hexagonal B1 Ga1 Ni3 [No. 194]
functional: r2SCAN
energy width ΔE of the hyperbolic window: 0.00 eV
mean imaginary dielectric constant ε₂ due to interband transitions at wavelengths of 800 to 2500 nm: 35

Ba2Rh2Ir3B4 [Fmmm]
functional: r2SCAN
imaginary part of the dielectric constant due to interband transitions at 0.5 eV: 19
imaginary part of the dielectric constant due to interband transitions at 0.75 eV: 16
imaginary part of the dielectric constant due to interband transitions at 1 eV: 19
imaginary part of the dielectric constant due to interband transitions at 1.25 eV: 25
imaginary part of the dielectric constant due to interband transitions at 1.5 eV: 22
imaginary part of the dielectric constant due to interband transitions at 2 eV: 15

C19H14FeNO3Re [P-1]
functional: r²SCAN+rVV10
average Bader volume of N: 15.8 Å³
average Bader volume of H: 6.5 Å³
average Bader volume of Re: 16.4 Å³
average Bader volume of Fe: 10.2 Å³
average Bader volume of C: 10.5 Å³
average Bader volume of O: 19.2 Å³

monoclinic Bi1 Cd2 O6 Rb3 [No. 12]
functional: r2SCAN
average Bader charge of Rb: 0.83 e
average Bader charge of Bi: 2.46 e
average Bader charge of Cd: 1.25 e
average Bader charge of O: -1.24 e

orthorhombic Ir3 Mg1 [No. 65]
functional: r2SCAN
ω_p: 7.07 eV
root-mean-square Fermi velocity: 6.12 ×10⁵ m/s
ρλ: 6.63 ×10⁻¹⁶ Ω m²
lowest Drude plasma frequency: 6.16 eV
ω_p,max: 8.45 eV
ρλ product along the best axis: 5.11 ×10⁻¹⁶ Ω m²

monoclinic Ag2 Au1 F6 Ga1 [No. 12]
functional: HSE06
calculated minimum direct band gap: 2.94 eV
calculated band gap including spin-orbit coupling: 2.79 eV
calculated min. direct gap (incl. SOC): 2.93 eV

monoclinic Cl2 Co1 H6 N2 [No. 12]
functional: r²SCAN+U+rVV10
11 component of the elastic stiffness tensor in Voigt notation: 46.1 GPa
12 component of the elastic stiffness tensor in Voigt notation: 18.8 GPa
13 component of the elastic stiffness tensor in Voigt notation: 11.8 GPa
22 component of the elastic stiffness tensor in Voigt notation: 55.8 GPa
23 component of the elastic stiffness tensor in Voigt notation: 19.1 GPa
33 component of the elastic stiffness tensor in Voigt notation: 45.9 GPa

MgCoGa3 [Pnma]
functional: r2SCAN
imaginary part of the dielectric constant due to interband transitions at 3 eV: 19
imaginary part of the dielectric constant due to interband transitions at 5 eV: 7.9

tetragonal Ba5 Ge2 Si1 [No. 140]
functional: r2SCAN
partial DOS of Ba 5d states at E_F per eV and Ba atom: 0.31
partial DOS of Ge 4s states at E_F per eV and Ge atom: 0.024
partial DOS of Ge 4p states at E_F per eV and Ge atom: 0.26
partial DOS of Si 3p states at E_F per eV and Si atom: 0.11

cubic In7 Pd3 [No. 229]
functional: r2SCAN
average Bader volume of Pd: 20.6 Å³
average Bader volume of In: 21.8 Å³

Sr2Ni4Sn3Ge [P-4m2]
functional: r2SCAN
electronic density of states at the Fermi level N(E_F): 0.56 per eV per atom

rhombohedral Cu1 Pd2 Pt2 [No. 166]
functional: r2SCAN
partial DOS of Pd 4d states at E_F per eV and Pd atom: 0.99
partial DOS of Pt 5d states at E_F per eV and Pt atom: 1.45
partial DOS of Cu 3d states at E_F per eV and Cu atom: 0.45